First-principles data

Within r2SCAN ΔSCF on r2SCAN+rVV10 geometries, a surface Zr atom (bonded to 6 O, and to N of the adsorbate; 1.5 Å below the adsorbate-free surface's top heavy atom; one of 2 alike) beside the adsorbed product of the step O-Zr(C5H5)(NMe2)2* + O3 → O-Zr(NMe2)2(C5H5O3)* (earlier: ZrCp(NMe2)3 binds at O-H and loses NMe2 as HNMe2) on (-111)-oriented monoclinic ZrO2 after surface hydroxylation (4.5 × 10¹⁴ OH/cm² in bridging sites) (coverage 0.75 × 10¹⁴ cm⁻²) (remark: its lab check passed, but had no case like this; the product may have lower forms; less sure for a transition metal in a compound) is found to have a Zr 3d5/2 core-level shift with respect to the substrate line of -0.10 eV, an initial-state part of BE(Zr 3d5/2) − BE(substrate Zr 3d5/2) of -0.08 eV and a Zr 3d5/2 XPS shift due to final-state effects, measured from the substrate's own peak of -0.02 eV.